monoclinic ZrO2 (space group P21/c), Cl on O's site next to Sc on Zr's site, charge -1, spin 1/2, on the O site with 3 Zr at a mean 2.09 Å, about C1 symmetry, nucleus: Zr with 7 O at 2.07 to 2.28 Å, 3.14 Å from the atom with the most spin / DD-PBE0 on HSE06 geometries (remark: hardly checked against measurements for such a metal; much of the isotropic part may be the PAW potential's error; the isotropic part is numerically unsure by about 3 MHz; the orbital term is left out, and may be large; the isotropic part lacks core polarization) / isotropic component of the ⁹¹Zr hyperfine tensor 30.5 MHz
zinc-blende boron nitride, Cr-on-B substitution, charge +1, spin 1, about Td symmetry, nucleus: B with 4 N at 1.56 to 1.57 Å, 4.43 Å from the atom with the most spin, mean of 12 alike / hybrid DFT (HSE06) (remark: in a test radical the isotropic part was over 25% off the all-electron value) / smallest-magnitude principal value of the ¹¹B hyperfine tensor -0.26 MHz / intermediate-magnitude principal value of A(¹¹B) -0.32 MHz / largest-magnitude principal value of the ¹¹B hyperfine tensor 0.54 MHz / core polarisation term of the ¹¹B isotropic HFCC 0.00 MHz
[Sr(C2O4)(OH)(H2O)5]− in water, distorted dodecahedral, singlet, ligand bound by 2 carboxyl O; ligand, in any protonation state: oxalate / B3LYP-D4/C-PCM with no outer waters / internuclear distance between the most positively charged H and the O bonded to it 0.970 Å / zero-point energy 400.3 kJ mol⁻¹ / number of atoms directly bonded to the strontium atom 8
gallium zinc oxide (amorphous, 1 Ga per 2 Zn), O atom (bonded to 1 Ga and 2 Zn at 1.86 to 2.00 Å), defect-free, quenched sample 6 / LAK on r2SCAN geometries (remark: such values missed their lab check; a learned potential made the glass) / ¹⁷O quadrupole coupling constant (C_Q) 4.64 MHz
bare GaN(10-10), O atom (bonded to H and O, and to Ga of the surface) of intact adsorbed H2O2, coverage 1.01 per nm² / r2SCAN ΔSCF on r2SCAN+rVV10 geometries (remark: its lab check passed, but had no case like this; at best metastable, as a reacted form is lower; less sure, as electrons probably drifted into a level that the hole pulls down) / O 1s BE (vs. E_vac of the adsorbate-free surface, one-point calibration to experiment) 539.56 eV
short-circuited Ru/wz-AlN/Ru heterostructure with all layers (0001)-oriented, 8 cation planes thick, hcp Ru strained to fit the film, abrupt single-domain model, with 1/3 H added for each outermost cation at its top interface, polarized away from the top interface / LDA on r2SCAN+rVV10 geometries (remark: not checked against measurements; includes any change in the interface's reconstruction) / energy change from the stoichiometric interface, relative to H2 at 0 K, uncorrected 0.03 eV per H added
dissociation of adsorbed SiH2Cl2 into SiHCl2* and H* on the Ru/Si-terminated (110) surface of CsCl-type RuSi at an O precoverage of 12.3 nm⁻², 0.97 nm² cell / r2SCAN+rVV10//rev-vdW-DF2 (remark: the same calculation in rev-vdW-DF2 missed its lab check on clean surfaces' barriers; the surface itself rearranges; the layer rearranges into a lower form than its reference; an adsorbed state may be short-lived; the layer has a lower arrangement that the search missed; the search may have missed a lower arrangement of the layer; may include a further rebuilding of the surface; no saddle, and the path may rise further; the top lies below the separated reactants or products) / height of the proposed path's energy maximum above the individually adsorbed products -0.01 eV
indium zinc oxide (amorphous, 5 In per 1 Zn), In atom (bonded to 5 O and 1 H; to 6 O without the defect; 2.29 Å from the defect) at an O vacancy holding one H (charge +1; as H on metal; the missing O was bonded to 4 In; nearest metals In at 2.0 Å, In at 2.4 Å, In at 2.5 Å, In at 2.7 Å and Zn at 3.1 Å) / DFT (r2SCAN) (remark: not checked against measurements; a learned potential made the glass; without the cell's charged background, about 0.2 eV higher per unit of positive charge; with the core hole its sign may differ) / initial-state In 1s core-level binding energy shift relative to the In average in the defect-free film 0.11 eV / In 1s binding energy shift in the initial-state approximation, relative to the same atom without the defect 0.25 eV
zinc-blende SiGe (space group F-43m), B on Ge's site next to P on Ge's site, an ordered alloy, charge 0, Cs symmetry, local vibrational mode: the 3rd highest of 10 / DFT (r2SCAN) / harmonic wavenumber 565 cm⁻¹ / harmonic vibrational frequency (64-site supercell, single k-point) 559 cm⁻¹ / harmonic LVM frequency for ¹⁰B instead of ¹¹B at the defect B site 587 cm⁻¹ / harmonic LVM frequency ω with one ³⁰Si instead of ²⁸Si at a distance of 2.12 Å from the defect B atom 563 cm⁻¹
monoclinic hafnia, pair made of a Lu-on-Hf substitution and a C-on-O substitution, charge 0, spin 1/2, on the O site with 3 Hf at a mean 2.08 Å, about C1 symmetry, nucleus: Hf with 7 O at 2.04 to 2.24 Å, 3.14 Å from the atom with the most spin / DD-PBE0 on HSE06 geometries (remark: the isotropic part lacks core polarization) / isotropic hyperfine coupling constant of ¹⁷⁷Hf 24.6 MHz / ¹⁷⁷Hf anisotropic hyperfine parameter b (A∥ = a + 2b) 1.70 MHz
wurtzite-structure ZnO containing 16.7 at.% sodium and 16.7 at.% gallium relative to total cations, stress-free, one quasi-random Zn32Na8Ga8O48 cell, lowest unconstrained path found for polarization reversal in 48 formula units / r2SCAN+rVV10 / transition-state cell volume normalized per cation site 24.58 Å^3 / transition-state c/a ratio 1.585 / calculated energy gap (at the transition state) 0.9 eV
Zn substituting for Ti at the (113) twin boundary in C54 TiSi2, substituting for Ti 0.5 Å from the boundary plane, one solute atom per 0.72 nm², with a the shortest axis and c the longest / DFT (r2SCAN) (remark: not checked against measurements) / E_seg relative to a substitutional site in bulk TiSi2 (negative if bound) -0.71 eV
the reactant complex of the gas-phase oxidative addition Ru(CO)3 + PH3 → RuH(PH2)(CO)3, singlet / PW6B95-D3(BJ)//ωB97X-D3(BJ) (remark: not checked against measurements) / enthalpy at 298 K with respect to the infinitely separated reactants -150.8 kJ mol⁻¹
one F atom on unsupported pristine single-layer graphene, at the transition state for passing through / r2SCAN+rVV10 (remark: bonds of the sheet break open) / ω_max of the guest (harmonic, fixed sheet) 982 cm⁻¹ / 2nd highest guest harmonic frequency in the rigid-sheet approximation 272 cm⁻¹ / 3rd highest guest frequency from a partial Hessian with the sheet frozen, negative if imaginary -307 cm⁻¹
amorphous In-Ga-Zn oxide (In:Ga:Zn = 3:2:1), O atom (bonded to 2 In and 1 Ga; to 3 In and 1 Ga without the defect; 3.45 Å from the defect) at interstitial H (charge -1; as H on metal; nearest metals In at 1.8 Å, Zn at 2.1 Å, Ga at 2.7 Å, Zn at 3.1 Å and Ga at 3.5 Å) / LAK on r2SCAN geometries (remark: such values missed their lab check; a learned potential made the glass; usually not the lowest form at this charge; the sign means little, as η is near 1) / ¹⁷O quadrupole coupling constant (C_Q) 3.15 MHz
solid Fe(phen)2(CNS)2, molecular crystal, space group Pbcn, 4 formula units per primitive cell / rev-vdW-DF2 (remark: this method missed its lab check on differences between like compounds; this functional's sublimation energies depend on the pseudopotentials) / static-lattice sublimation energy 264.1 kJ mol⁻¹ / ΔH_sub(298 K) estimated as ΔE_static − 2RT 259.1 kJ mol⁻¹ / intermolecular cohesive energy (molecules fixed in their crystal conformation) 277.2 kJ mol⁻¹ / monomer relaxation energy E(optimized) − E(crystal geometry) -13.1 kJ mol⁻¹
amorphous Ga-Zn oxide (Ga:Zn = 1:1), O atom (bonded to 4 Zn; 2.62 Å from the defect) at an O vacancy holding one H (charge -1; as H on metal; the missing O was bonded to 1 Ga and 3 Zn; nearest metals Zn at 1.7 Å, Ga at 1.7 Å, Zn at 1.8 Å, Zn at 2.1 Å and Zn at 3.7 Å) / DFT (r2SCAN) (remark: not checked against measurements; a learned potential made the glass; it may ionize in a larger cell; metals trap two of the electrons; without the cell's charged background, about 0.2 eV higher per unit of positive charge; with the core hole its sign may differ) / initial-state O 1s core-level binding energy shift relative to the O average in the defect-free film -0.02 eV / O 1s binding energy shift in the initial-state approximation, relative to the same atom without the defect -0.45 eV
amorphous In3GaZn2O8 capped with amorphous Al2O3, Al atom (bonded to 3 O at 1.72 to 1.80 Å and 1 Al at 2.75 Å; 1.6 Å from the defect's centre; 0.4 Å into the amorphous Al2O3 from the interface) at an O vacancy (charge 0; 1.2 Å into the amorphous Al2O3 from the interface) in a stack / r2SCAN ΔSCF on HSE06 geometries (remark: atoms' shifts narrowly missed their lab check; one small model of the interface; the frozen core made Al's shifts 12% off in test molecules) / Al 2p core-level shift relative to the same atom in the defect-free structure -0.56 eV
B1 magnesium oxide, pair made of a Ti-on-Mg substitution and a B-on-Mg substitution, charge +1, spin 1, about C1 symmetry, nucleus: O with 1 B at 1.39 Å, 3 Mg at 2.11 to 2.26 Å and 1 Ti at 2.25 Å, 2.25 Å from the atom with the most spin / r2SCAN on HSE06 geometries / e²qQ/h for ¹⁷O -3.73 MHz / atomic spin population (Voronoi partitioning) 0.055 electrons
indium zinc oxide (amorphous, 1 In per 2 Zn), Zn atom (bonded to 4 O at 1.94 to 2.01 Å) (the lower in coupling of 2 such), defect-free, quenched sample 7 / r2SCAN with semicore states (remark: such values missed their lab check; a learned potential made the glass) / ⁶⁷Zn C_Q -15.6 MHz
gaseous GaO, name: gallium monoxide / binary-encounter-Bethe (BEB) theory on G0W0 levels//ωB97X-D3(BJ) (remark: this method missed its lab check) / peak value of the total electron ionisation cross-section Q_ion 5.09 Å²
F-covered HfN(100) at a coverage of 19.6 F atoms/nm², starting from the clean surface, 0.81 nm² cell / r2SCAN+rVV10 (remark: a rebuilt layer, which a real surface needn't reach; from a provisional projection; the slab may be too thin) / mean ICOHP per F–Hf bond for added F coordinated to 2 Hf and lying more than 0.6 Å below at least one of them -4.28 eV / average ICOBI(F–Hf) (added F bound to 2 Hf, one or more of which sit over 0.6 Å above it) 0.41
transition state in the aqueous cleavage of the Si-H bond of Si-H on the dimer of a nine-atom cage cut from Si(100) and capped with H (a cluster model of silicon) by HF with H3O⁺, 3 further explicit waters, etchant at 1 mol/L, its parts already together, direct path with no adduct; at this point: Si-F forms, Si-H breaks and H transfer / ωB97M-V/SMD//B3LYP-D4 / WBI(Si–H_leaving) 0.42 / IAO charge on the central Si atom 0.52 e / q_IAO(leaving H) -0.27 e / WBI of the forming Si–F bond 0.47
CHC adlayer on the Ir(100) surface, 1.19 nm² cell / RPBE//rev-vdW-DF2 (remark: the surface itself rearranges; a forced packing, past saturation) / E_form per adsorbate (mean, 10.1 nm⁻², reference states CH4(g), H2(g)) 3.67 eV
otherwise H-terminated InN(0001)-(2×2) with N adatoms, reaction C2H5* + H* → C2H6(g) (recombinative desorption) at an adatom and the nearest rest atom (N-C2H5 and In-H), 1.30 nm² cell / transition-state theory on HSE06-D3(BJ)//r2SCAN+rVV10 (remark: r2SCAN+rVV10 missed its lab check on barriers) / log10 of k in 1/s for the activated step at a temperature of 400 °C -16.8 / log10 of k in 1/s for the activated step at a temperature of 550 °C -11.1 / log10 of k in 1/s for the activated step at a temperature of 700 °C -7.2
rutile tin dioxide, vanadium-on-Sn substitution, charge 0, spin 1/2, about D2h symmetry, nucleus: V with 6 O at 1.95 to 1.97 Å, part of the defect and with the most spin / PBEsol on HSE06 geometries (remark: transition-metal guests' couplings missed their lab check; the orbital term is left out, and may be large) / isotropic ⁵¹V hyperfine coupling constant -44.2 MHz / ⁵¹V anisotropic hyperfine coupling constant b (A_∥ = A_iso + 2b) -84.0 MHz
the aqueous equilibrium [Zr(C2H3O2)(OH)(H2O)5]²⁺ + C2H4O2 ⇌ [Zr(C2H3O2)2(H2O)4]²⁺ + 2 H2O, ligand, in any protonation state: acetate / PBE0-D3(BJ)/SMD//B3LYP-D4 with no outer waters (remark: not checked against measurements, and ωB97M-V/SMD's mean absolute error on binding constants is 9.3 log units) / base-10 logarithm of the equilibrium constant at 25 °C 2.3
cubic diamond (carbon), Co substitutional, charge -2, spin 3/2, about Td symmetry, nucleus: Co with 4 C at 1.78 Å, part of the defect and with the most spin / hybrid DFT (HSE06) (remark: transition-metal guests' couplings missed their lab check; the orbital term is left out, and may be large) / smallest-magnitude principal value of the ⁵⁹Co hyperfine tensor -56.4 MHz / principal component of A(⁵⁹Co) with intermediate magnitude -56.4 MHz / largest-magnitude principal value of the ⁵⁹Co hyperfine tensor -56.4 MHz / core-polarisation part of A_iso(⁵⁹Co) -138 MHz
copper (Cu) (space group Fm-3m, No. 225), random substitution of copper by germanium, 12.0 per 100 lattice sites / DFT (PBEsol) / closest Ge···Ge contact 2.65 Å / smallest separation between any germanium atom and its nearest copper neighbour 2.42 Å / closest Cu···Cu contact 2.46 Å
orthorhombic Hf0.5Zr0.5O2 between W(001) electrodes with 6.0 more O per nm², W atom (bonded to 1 N at 1.90 Å, 1 O at 1.94 Å and 5 W at 2.61 to 3.27 Å; bonded to the added N; in the electrode's outer plane that the polarization points towards) at interstitial N (in the electrode's outer plane that the polarization points towards) in a stack / r2SCAN ΔSCF (remark: atoms' shifts narrowly missed their lab check; one small model of the interface; the stack has a lower, rebuilt form; atoms move off their sites) / W 4f7/2 BE (vs. E_F, calibrated to one measured line) 31.50 eV / E_B(W 4f) − mean E_B(W 4f, defect-free electrode interior) 0.52 eV
amorphous mixed oxide of indium, gallium and zinc in the atomic proportions 1:2:1, O atom (bonded to 2 In and 2 Ga at 1.92 to 2.52 Å), defect-free, quenched sample 8 / r2SCAN with semicore states (remark: such values missed their lab check; a learned potential made the glass) / ¹⁷O quadrupole coupling constant (C_Q) -4.02 MHz
niobium (Nb) (space group Im-3m, No. 229), interstitial Cl (Cl_i) diffusion, at the highest saddle for diffusion in three dimensions, Cl next to 8 Nb / DFT (r2SCAN) / energy ħω of the lower of the two Cl modes transverse to the diffusion path (frozen lattice) 48 meV / ħω of Cl (stiffer of two modes perpendicular to the path, fixed host) 48 meV